DFT results

compound & space group & system & theory & remark & result \\
\hline
BaY3Ru & Pmma & (001) surface, 13.3 Å film & BLYP & - & work function 0.92 eV \\
Cs2SnCl2I2 (100) & I4/mmm & 13.8 Å film & PBEsol+D3 & - & EA 2.88 eV \\
Ag8Al (100) & I4/mmm & 12.8 Å film & DFT (r2SCAN) & - & work function 4.13 eV \\
BaMg2AgGa & I4mm & - & DFT (LDA) & - & N(E) within ~0.4 eV of EF 0.671 states/eV per atom \\
LiTiP2O7 & P21 & neutral V_Ti, 44-atom cell, from the pure elements & DFT (r2SCAN) & doubtful: a label or description may not fit the structure that was computed & defect formation energy 5.07 eV \\
MnAu2 & Pnma & Mo_Mn, 1 in 8 & HISS & - & N(E) within ~0.4 eV of EF 0.271 states/eV per atom; degree of spin polarisation around EF 5.73 %; total spin magnetic moment of the cell 1.372 Bohr magnetons; maximum site-projected spin moment 4.568 Bohr magnetons \\
NbVGe2Sb2 & P4mm & Zr_Nb, 1 in 4 & DFT (LDA) & - & N(E) within ~0.4 eV of EF 0.414 states/eV per atom \\
AlHfNbO6 & P42nm & - & MACE-MPA-0 (machine-learned potential) & - & bulk elastic modulus 198 GPa \\
Sc4Au3Ge (10-10) & R-3m & 5.5 Å film & DFT (PBEsol) & - & work function 3.56 eV \\
Sc3Cu7Zn2 & R-3m & - & DFT (PBEsol) & - & bulk elastic modulus 122 GPa \\
TlSbP2S6 & P21 & Cd substituting for Tl, 1 in 4 & hybrid DFT (HSE06) & - & substitutional energy 1.06 eV \\
K3BiAs6Se12 & P-3 & neutral K_i, 44-atom cell, from the pure elements & AM05 & doubtful: it includes the strain energy of another functional's geometry & defect formation energy -0.31 eV \\
CrPtPdNi & F222 & neutral Ni_Pt, 32-atom cell & DFT (PBEsol) & - & N(E) within ~0.4 eV of EF 1.112 states/eV per atom; total spin magnetic moment of the cell 0.000 Bohr magnetons; maximum site-projected spin moment 2.375 Bohr magnetons \\
SrMg2Sn2 & P4/nmm & - & DFT (r2SCAN) & - & N(E) within ~0.2 eV of EF 0.163 states/eV per atom \\
Fe4Pt3Ni & C2/m & - & optPBE-vdW & doubtful: it includes the strain energy of another functional's geometry & E_form -0.16 eV/atom \\
tetragonal MnRh2Sb & - & - & hybrid DFT (HSE06) & - & N(E) within ~0.2 eV of EF 0.245 states/eV per atom; degree of spin polarisation around EF 10.93 %; maximum site-projected spin moment 4.290 Bohr magnetons \\
RhAl3S6 (11-20) & R-3 & 9.0 Å film & HISS & - & ionization potential (IP) 7.48 eV \\
In2Au4BiSb & Amm2 & - & DFT (r2SCAN) & - & N(E) within ~0.4 eV of EF 0.372 states/eV per atom \\
TaW3S4Se4 & Imm2 & neutral V_W (next to 4 S and 2 Se), 24-atom cell & DFT (r2SCAN) & - & N(E) within ~0.4 eV of EF 0.208 states/eV per atom \\
Ta4C2SbAs & P-6m2 & Ge_As, 1 in 4 & hybrid DFT (HSE06) & - & substitutional energy 0.63 eV \\
MgIn2Bi & P4/mmm & Cd_In, 1 in 16 & DFT (LDA) & doubtful & N(E) within ~0.4 eV of EF 0.417 states/eV per atom \\
BaSbAs & P21/m & - & DFT (r2SCAN) & - & calculated band gap 0.00 eV \\
Pd2Cu7AlSn2 & Imm2 & - & DFT (r2SCAN) & - & N(E) within ~0.4 eV of EF 0.317 states/eV per atom \\
Ti2Pd2In (100) & P4/mbm & 11.0 Å film & SOGGA & - & work function 3.86 eV \\